First-principles data

In2BiAs (I-42d); r2SCAN+rVV10; magnetic moment per atom 0.00 Bohr magnetons per atom